Computed values

| Formula | Symmetry | Theory | Computed E_g (G0W0, no excitonic correction) [eV] |
|---|---|---|---|
| Li3NbO4 (lithium orthoniobate) | Pmn21 | G0W0 from r²SCAN, before the exciton | 8.15 |
| alpha-strontium metatantalate | - | G0W0 from r²SCAN, before the exciton | 5.28 |
| Cs2NaVTe4 | C2 | G0W0 from r²SCAN, before the exciton | 1.79 |
| Li2C2O4 | C2/m | G0W0 from r²SCAN, before the exciton | 6.71 |
| Sr12(O2)13 | P-1 | G0W0 from r²SCAN, before the exciton | 3.32 |
| LiBePO4 (lithium beryllium phosphate) | Pna21 | G0W0 from r²SCAN, before the exciton | 10.18 |
| NaBaAlH6 | F-43m | G0W0 from r²SCAN, before the exciton | 5.20 |
| Li2ZrCl6 (lithium zirconium chloride) | R-3 | G0W0 from r²SCAN, before the exciton | 6.31 |